At the PBEsol level, a B_P center (site 1 of 2) in hexagonal zirconium monophosphide (1 in 16) shows a DOS within ~0.4 eV of EF of 0.313 states/eV per atom. At the AM05 level, a Sb_W center in WMnN2 (P6_3/mmc, No. 194) (1 in 8) shows a DOS within ~0.4 eV of EF of 0.468 states/eV per atom, a spin polarization ratio near the Fermi energy of -18.85 % and a maximum local spin moment of 2.292 μB. According to r²SCAN, a Mo_Cu center in orthorhombic CuSrO2 (1 in 8) (remark: doubtful) has a DOS within ~0.4 eV of EF of 0.121 states/eV per atom and a maximum local spin moment of 0.508 μB. At the PBEsol level, a Zn_Ga center (4-fold site) in Ga3Pd4La2Si (C222, No. 21) (1 in 9) shows a DOS within ~0.4 eV of EF of 0.598 states/eV per atom. According to HSE06, an O_i^{0} center in CuPd2Fe (P4/mmm, No. 123) (32-atom cell) has a DOS within ~0.4 eV of EF of 0.332 states/eV per atom, a spin polarization ratio near the Fermi energy of -39.69 %, a net spin magnetization integrated over the cell of 31.06 μB and a maximum local spin moment of 3.516 μB. At the HSE06 level, a neutral Y-on-Ba antisite in Ba2YHfO6 (Fm-3m) (40-atom cell) shows a DOS within ~0.4 eV of EF of 0.492 states/eV per atom. According to HSE06, a neutral Ta vacancy (site 2 of 3) in Ta5NbC6 (P-3m1) (48-atom cell) has a DOS within ~0.4 eV of EF of 0.250 states/eV per atom. At the LDA level, La2ScGe2 (P4/mbm) shows a DOS within ~0.4 eV of EF of 0.857 states/eV per atom. According to PBEsol, Co substituting for Fe in fcc Fe (Fm-3m) (6.25% Co) (remark: doubtful) has a DOS within ~0.4 eV of EF of 1.449 states/eV per atom, a spin polarization ratio near the Fermi energy of 0.27 %, a net spin magnetization integrated over the cell of 6.762 μB and a maximum local spin moment of 1.661 μB. At the r²SCAN level, a Ca_Sr center in SnMg4Sr2Ge3 (C222, No. 21) (1 in 6) (remark: doubtful) shows a DOS within ~0.4 eV of EF of 0.175 states/eV per atom. According to GAM, Ga6Ni5 (Immm, No. 71) has a DOS within ~0.4 eV of EF of 0.416 states/eV per atom. According to TM, Cu3AsS4 (P-43m, No. 215) (remark: doubtful: the average over energy may be far from the value at the Fermi level itself, and can even change the other way) has a DOS within ~0.4 eV of EF of 0.372 states/eV per atom. According to SOGGA, a neutral In vacancy (next to 12 Cu and 4 In) in Cu8In3Sn (P3m1) (36-atom cell) has a DOS within ~0.4 eV of EF of 0.290 states/eV per atom. According to PBEsol, IrCr2 (Fd-3m, No. 227) has a DOS within ~0.4 eV of EF of 0.811 states/eV per atom. At the AM05 level, In2Cu4TiMg (P4/mmm, No. 123) shows a DOS within ~0.4 eV of EF of 0.352 states/eV per atom. According to r²SCAN-L, a V_N^{0} center (site 2 of 3) in Nb3Ta2C2N3 (P3m1, No. 156) (40-atom cell) has a DOS within ~0.4 eV of EF of 0.438 states/eV per atom. According to optPBE-vdW, Cu4ZnGe (P-1) has a DOS within ~0.4 eV of EF of 0.271 states/eV per atom. According to HSE06+D3(BJ), a V_Se^{0} center (site 3 of 3) in HfSeTe (Cm, No. 8) (27-atom cell) has a DOS within ~0.4 eV of EF of 0.342 states/eV per atom. According to BEEF-vdW, a Pt_Ni center in Ni2PdSe2 (C2/m, No. 12) (1 in 16) has a DOS within ~0.4 eV of EF of 0.759 states/eV per atom. At the PBEsol level, a V_Ni^{0} center (site 1 of 2) in ZnNi6Ta (P-6m2, No. 187) (24-atom cell) (remark: doubtful: the average over energy may be far from the value at the Fermi level itself, and can even change the other way) shows a DOS within ~0.4 eV of EF of 0.780 states/eV per atom. According to HSEsol+SOC, AlB2 (aluminum diboride) (P6/mmm, No. 191) has a DOS within ~0.4 eV of EF of 0.110 states/eV per atom. According to LDA, Ag substituting for Au in MnPd9Au2 (P4/mmm) (1 in 4) has a DOS within ~0.4 eV of EF of 1.129 states/eV per atom, a spin polarization ratio near the Fermi energy of 6.20 % and a maximum local spin moment of 3.780 μB. At the r²SCAN level, PtCo5RhIrRu2 (Cm, No. 8) shows a DOS within ~0.4 eV of EF of 1.068 states/eV per atom, a spin polarization ratio near the Fermi energy of -30.45 % and a maximum local spin moment of 2.092 μB. According to BEEF-vdW, a Pd_Ni^{0} center (site 2 of 7) in Ni10PdCo (Imm2, No. 44) (36-atom cell) has a DOS within ~0.4 eV of EF of 1.489 states/eV per atom, a spin polarization ratio near the Fermi energy of -71.32 %, a net spin magnetization integrated over the cell of 24.47 μB and a maximum local spin moment of 1.787 μB.